With r2SCAN+rVV10, we obtain for ZnCl$_{2}$ on an initially clean, non-crystalline InGaZnO$_{4}$ surface (coverage 0.86 per nm², intact) (remark: one small patch, and a learned potential made the glass) a Bader charge on the adsorbate (net, positive for electron loss) of 0.03 e and a vacuum energy level shift on adsorption of -0.05 eV.

With r2SCAN on r2SCAN+rVV10 geometries, we obtain for a C atom (in C8H25HfN4; bonded to 3 H and N; C-N 1.44 Å; one of 6 alike) of reacted Hf(NMe2)4 (turned into C8H25HfN4 (with H from the slab, on O)) on β-Si3N4(0001) with 6.0 OH and 6.0 NH per nm² (coverage 0.67 per nm²) (remark: the surface is metastable, as it has a lower form; other products may be lower) a Bader charge on C in the ground state of 0.38 e, a Bader charge of C with the core hole (hole charge included) of -0.75 e, a gain in QTAIM electron population of the adsorbate due to the core hole (exaggerates the charge transfer) of 0.07 and a max–min spread in initial-state C 1s chemical shifts among like atoms of 0.49 eV.

With one-shot HSE06 on r2SCAN+rVV10 orbitals and geometries, we obtain for a freestanding HfO$_{2}$ membrane with (100) faces and 6 cation layers, derived from the antipolar orthorhombic Pbca polymorph (indexed on a 10.0 × 5.2 × 5.0 Å cell, 2×1 cell, bare) (remark: not checked against measurements) a specific surface energy (mean of both faces) of 1.76 J m⁻², an E$_{rel}$ (reference: bulk monoclinic P21/c) of 538.9 meV per cation and a polymorph energy of the bulk from which the slab was cut, measured from the monoclinic (P21/c) bulk of 56.9 meV per cation.

Calculations on the etch step (*O)Si(OH)3 + H2O(g) + H2O(g) → *OH + H2O(g) + Si(OH)4(g) (H2O breaking the last Si-O back bond, with a second H2O as the proton's relay; once the site has reacted with 2 H2O) on hydroxylated α-cristobalite SiO$_{2}$(101) surface with a single-silanol density of 4.9 OH/nm² (1.63 nm² cell) with r2SCAN+rVV10 (remark: the saddle covers only a later part of the step) yield an interatomic Si-O distance in the activated complex (bond made by the reaction) of 1.72 Å, a O-H distance at the transition state (a bond that the reaction forms, shorter of two) of 1.00 Å, a O-H distance at the transition state (a bond that the reaction forms, longer of two) of 1.21 Å, a r‡(O-H), shorter of two cleaved bonds of 1.25 Å, a r‡(O-H), longer of two cleaved bonds of 1.65 Å and a Si-O separation at the saddle point (bond broken in the reaction) of 1.84 Å.

Calculations on polar orthorhombic (Pca21) Hf0.5Zr0.5O2 with Y on 12.5% of the cation sites and Nb on 12.5% of the cation sites (stress-free, one quasi-random Hf12Zr12Y4Nb4O64 cell, single domain, axis 1 the long one and 3 along the polarization as counted from fluorite) with HSE06 (remark: not checked against measurements) yield a stiffness matrix element C44 of 85 GPa, a stiffness matrix element C55 of 69 GPa and a stiffness matrix element C66 of 112 GPa.

With transition-state theory on r2SCAN+rVV10, we obtain for the reaction C3H9OSi* + H2 → C3H10OSi + H* at a full inhibitor layer of (dimethylamino)trimethylsilane (bound by SiMe3(NMe2) + H* → SiC3H9* + C2H7N; 2.7 per nm²) on amorphous WO3 with 4.1 OH per nm² (a model of tungsten's native oxide) (1.46 nm² cell, gas at 10 Pa) (remark: this method missed its lab check on layers' densities and losses; one patch of a glass that a learned potential made; the loss may only thin the layer; with estimated vibrations) a log10 of the net rate per site in s⁻¹ at 150 °C, ignoring competing reactions of -25.2, a log10 of the net rate per site in s⁻¹ at 250 °C, ignoring competing reactions of -19.9, a log10 of the net rate per site in s⁻¹ at 350 °C, ignoring competing reactions of -16.4 and a log10 of the net rate per site in s⁻¹ at 450 °C, ignoring competing reactions of -13.8.

Calculations on the gas-phase reaction e + RuOBr → RuO + Br⁺ + 2e with B2GP-PLYP-D3(BJ)//ωB97X-D3(BJ) (remark: not checked against measurements; a ground state's spin is unsure) yield a thermochemical threshold at 0 K of 14.77 eV.

Calculations on an H atom (neighbours Ga at 1.87 Å (which has 4 O); nearest O at 2.55 and 2.75 Å; H at 0.908 Å) at an O vacancy holding two H (charge +1; as H2; the missing O was bonded to 1 In and 2 Ga; nearest metals Ga at 2.1 Å, In at 2.5 Å, Ga at 2.6 Å, Ga at 2.9 Å and Ga at 3.4 Å) in amorphous In-Ga-Zn-O (In:Ga:Zn = 1:4:1) with LAK on r2SCAN geometries (remark: a learned potential made the glass; this form is never the stable one in HSE06) yield a N$_{s}$↑ − N$_{s}$↓ in the atom's PAW sphere of 0.069 electrons.